{"formula": "SrCuBr4", "sg": "I4/mcm", "xc": "SevenNet-0 (machine-learned potential)", "cell volume per atom [A^3/atom]": 30.5}
{"formula": "MgMnRhPt", "sg": "F-43m, #216", "xc": "DFT-HSE06", "theoretical bandgap energy [eV]": 0.00}
{"formula": "Mg3FeO4", "sg": "Cmmm, #65", "xc": "DFT-HSE06", "remark": "not the ground state", "cell volume per atom [A^3/atom]": 9.5}
{"formula": "TiAgCo2", "sg": "P4/mmm, #123", "xc": "AM05", "magnetic moment [Bohr magnetons per atom]": 0.20}
{"formula": "LuBiAl2O6", "sg": "P4/mmm", "xc": "DFT-HSE06", "theoretical smallest direct gap [eV]": 4.564}
{"formula": "Mn3Al2Ge", "sg": "Cmmm, #65", "xc": "DFT-r2SCAN", "magnetic moment [Bohr magnetons per atom]": 1.31}
{"formula": "RhCu2Al4", "sg": "Cmmm, #65", "xc": "DFT-PBEsol", "cell volume per atom [A^3/atom]": 14.3}
{"formula": "Co4NiAl3", "sg": "P4mm, #99", "case": "+3.38% shear strain between [001] and [100]", "xc": "WC", "theoretical bandgap energy [eV]": 0.00}
{"formula": "InCrBF6", "sg": "P1, #1", "case": "spins up-up-down", "xc": "DFT-PBEsol", "average distance from each atom to its closest neighbor [Å]": 1.665}
{"formula": "Rb2Si2Se5", "sg": "C2/c, #15", "case": "-1.2% biaxial strain in the (001) plane", "xc": "PET-OMat-S (machine-learned potential)", "cell volume per atom [A^3/atom]": 35.2}
{"formula": "LaFeCo", "sg": "Imma, #74", "xc": "vdW-DF-C09", "magnetic moment [Bohr magnetons per atom]": 0.89}
{"formula": "Sc4CoCu3", "sg": "P4/mmm", "xc": "r2SCAN+rVV10", "magnetic moment [Bohr magnetons per atom]": 0.07}